1. LaPtGaAl$_{2}$ (space group I4mm, tetragonal): r2SCAN electronic density of states N(E$_{F}$) with SO coupling 0.47 per eV per atom
2. BaAu$_{2}$Ge$_{2}$ (space group P4/nmm, tetragonal): r2SCAN electronic density of states N(E$_{F}$) with SO coupling 0.41 per eV per atom
3. MgTiNiPt (space group F$\bar{4}$3m, cubic): r2SCAN electronic density of states N(E$_{F}$) with SO coupling 0.32 per eV per atom, spin-orbit-corrected cohesive energy E$_{coh}$ 4.65 eV atom⁻¹
4. Gd2Fe2I (space group P63/mmc): r2SCAN electronic density of states N(E$_{F}$) with SO coupling 0.63 per eV per atom